{"formula": "Pd4Au3Al", "sg": "I4/mmm", "case": "neutral Au vacancy (next to 4 Au and 8 Pd), 32-atom cell", "xc": "HSE12s", "density of states within about 0.4 eV of the Fermi level [states/eV per atom]": 0.198}
{"formula": "Mg2Cd3STe4", "sg": "Imm2", "case": "(100) slab, 6.7 Å thick film", "xc": "HSE06 hybrid DFT", "ionization potential [eV]": 6.08}
{"formula": "SrCaPtAu", "case": "(110)-oriented film, approximately 8 Å thick, with Ag on the outermost Au sites", "xc": "DFT-LDA", "remark": "doubtful: the k-mesh, or the interpolation on it, may be too coarse", "work function [eV]": 2.67}
{"formula": "KZn4Bi3", "sg": "R-3m", "xc": "PET-OMat-S (machine-learned potential)", "volume [Å³/atom]": 30.0}
{"formula": "RbNbCl6", "sg": "R-3m", "xc": "HSE06 hybrid DFT", "calculated widest gap near the Fermi level [eV]": 3.058, "calculated gap between filled and empty levels [eV]": 3.058}
{"formula": "Li2TiN2", "sg": "P-3m1", "case": "neutral H interstitial, 45-atom cell, from the pure elements", "xc": "r2SCAN meta-GGA", "formation energy [eV]": 2.30}
{"formula": "Ru10CuRh5Pt4", "sg": "P3m1", "case": "pair in the far arrangement", "xc": "r2SCAN meta-GGA", "density of states within about 0.4 eV of the Fermi level [states/eV per atom]": 1.096}
{"formula": "Sr2IrAuIn4", "sg": "Amm2", "case": "neutral antisite In on the Au sublattice (In_Au), supercell of 32 atoms", "xc": "r2SCAN meta-GGA", "mean outward shift of the defect site's first shell of neighbours [Å]": 0.090, "largest shift of a host atom [Å]": 0.123}
{"formula": "Au4CuGa", "sg": "Cmmm", "case": "(010) slab, 10.9 Å thick film", "xc": "HISS+SOC", "remark": "doubtful: it includes the strain energy of another functional's geometry", "surface energy [J/m2]": 0.95}
{"formula": "CaAgGa4", "sg": "C2/m", "xc": "GGA-PBEsol", "formation energy [eV/atom]": -0.28}
{"formula": "TiTaW4", "sg": "Cmmm", "case": "Sc-for-Ti substitution (Sc_Ti), sublattice concentration 1/6", "xc": "r2SCAN meta-GGA", "density of states within about 0.4 eV of the Fermi level [states/eV per atom]": 0.712}
{"formula": "Hf2PtSe4TeS", "sg": "Cm", "xc": "r2SCAN+D3(BJ)", "remark": "doubtful: the cell and its end members may not have kept one structure", "energy of mixing from Hf2PtSe4Te2 and Hf2PtSe4S2 in the Cm structure [meV/atom]": -21.36}
{"formula": "BaPt3", "sg": "R-3m", "case": "(11-20) slab, 6.8 Å thick film", "xc": "GGA-PBEsol", "work function [eV]": 4.00}
{"formula": "PdAgO2", "sg": "P2/m", "xc": "HSE06 hybrid DFT", "calculated band gap [eV]": 1.20}
{"formula": "ordered Hg0.5Zn0.5Se", "sg": "I-42d", "case": "In-for-Zn substitution (In_Zn), sublattice concentration 1/8", "xc": "DFT-LDA", "remark": "doubtful: it includes the strain energy of another functional's geometry", "substitution energy [eV]": 0.86}
{"formula": "V3Ag2", "sg": "I4/mmm", "case": "(110) slab, 4.2 Å thick film", "xc": "BEEF-vdW", "density of states within about 0.2 eV of the Fermi level [states/eV per atom]": 1.091}